{"compound": "KScTi2O6", "space_group": "I-42m", "method": "DFT (PBE)", "lowest ω_opt(Γ) (< 0 if imaginary) [1/cm]": -198.0}
{"compound": "ordered In₀.₅Ga₀.₅Se₀.₅Te₀.₅", "space_group": "#187", "system": "under biaxial strain of -0.5% in the (0001) plane", "method": "PET-OMat-S+D3(BJ) (machine-learned potential)", "lowest ω_opt(Γ) (< 0 if imaginary) [1/cm]": 17.37}
{"compound": "ordered Cd₀.₅Zn₀.₅S", "space_group": "#160", "system": "keeping the CdZnSe₂ lattice", "method": "Stillinger-Weber (force field)", "lowest ω_opt(Γ) (< 0 if imaginary) [1/cm]": 97.25}
{"compound": "ordered In₀.₅Ga₀.₅Te", "space_group": "#140", "system": "under biaxial strain of +1.2% in the (001) plane", "method": "CHGNet 0.3.0 (machine-learned potential)", "lowest ω_opt(Γ) (< 0 if imaginary) [1/cm]": -33.37}
{"compound": "CoF₂ (cobaltous fluoride)", "space_group": "#136", "system": "under biaxial strain of +1.6% in the (001) plane", "method": "SevenNet-l3i5 (machine-learned potential)", "lowest ω_opt(Γ) (< 0 if imaginary) [1/cm]": 69.89}
{"compound": "CaMgH₄", "space_group": "#11", "method": "DFT (PBE)", "lowest ω_opt(Γ) (< 0 if imaginary) [1/cm]": 106.2}
{"compound": "Cs₂FI", "space_group": "#166", "system": "at a pressure of 4.5 GPa", "method": "DFT (PBE)", "lowest ω_opt(Γ) (< 0 if imaginary) [1/cm]": 61.67, "mean clamped-ion dielectric constant": 3.126}
{"compound": "MoSe₂ (molybdenum(IV) selenide)", "system": "ultrathin sheet, biaxial strain ε∥ = +1.5%", "method": "PET-OMAD-S (machine-learned potential)", "lowest ω_opt(Γ) (< 0 if imaginary) [1/cm]": 161.3}
{"compound": "wurtzite ZnS", "space_group": "P63mc", "system": "-1% biaxial strain in the (0001) plane", "method": "DFT (PBE)", "lowest ω_opt(Γ) (< 0 if imaginary) [1/cm]": 68.64, "mean clamped-ion dielectric constant": 5.847, "expt.": "unstrained ZnS (phase not stated): electronic permittivity = 5.13"}
{"compound": "GeTi₃O₈", "space_group": "#149", "system": "under uniaxial strain of -1.5% in the [0001] direction", "method": "r2SCAN meta-GGA", "lowest ω_opt(Γ) (< 0 if imaginary) [1/cm]": -45.66}
{"compound": "Sn₂Pb₃CGe₄", "space_group": "#160", "method": "PET-MAD-S 1.6 (machine-learned potential)", "lowest ω_opt(Γ) (< 0 if imaginary) [1/cm]": 25.12}
{"compound": "CaPbZrTiO₆", "space_group": "#25", "method": "MACE-MPA-0 (machine-learned potential)", "remark": "doubtful: it relaxed to a cell whose proportions differ from the given one's by over 8%", "lowest ω_opt(Γ) (< 0 if imaginary) [1/cm]": 55.38}
{"compound": "zinc-blende gallium monoarsenide", "space_group": "#216", "system": "under biaxial strain of +1% in the (110) plane", "method": "GFN1-xTB (tight binding)", "lowest ω_opt(Γ) (< 0 if imaginary) [1/cm]": 204.5}
{"compound": "Hf₂ZrNbN₄", "space_group": "#65", "method": "DFT (PBEsol)", "lowest ω_opt(Γ) (< 0 if imaginary) [1/cm]": 109.0}
{"compound": "BiTeCl", "system": "sheet", "method": "PBE+D3", "lowest ω_opt(Γ) (< 0 if imaginary) [1/cm]": 97.28}
{"compound": "GeSi₂N₄", "space_group": "#160", "system": "under uniaxial strain of -3% in the [0001] direction", "method": "DFT (PBE)", "lowest ω_opt(Γ) (< 0 if imaginary) [1/cm]": 215.5, "mean clamped-ion dielectric constant": 5.739}